According to HSE, an interfacial Si vacancy (V_Si) at SiO2/Si(001), model 3 (d = 8.8 Å into Si from interface 2, 4 bonded Si neighbours) (remark: one site in one model; this method missed its lab check) has a thermodynamic charge-state transition energy (+1/0) from the top of the silicon valence band of 0.01 eV, an E_C − E_t (+1/0, Si) of 1.11 eV, a (+1/0) charge transition level above the VBM of amorphous SiO2 of 4.18 eV and a (+1/0) charge transition level below the CBM of amorphous SiO2 of 3.30 eV. According to HISS, V_O near an interface of HfO2/SiO2/Si(001) (interface 2: first SiO2/HfO2 interface, depth in amorphous HfO2: 1.6 Å, nearest neighbors of site: 3 Hf) (remark: one site in one model; one charge is only metastable; the glass itself may hold the carrier; the defect moves or rebonds away from this site; a lower structure may be missing; the same calculation in HSE06 missed its lab check) has a thermodynamic charge-state transition energy (+2/+1) from the top of the silicon valence band of 1.79 eV and a thermodynamic charge-state transition energy (+2/0) from the top of the silicon valence band of 1.68 eV.